Simulation summary

Calculations on GaCuNaF₆ in C2/c with r2SCAN+U yield a m(Cu) of 0.82 μ_B.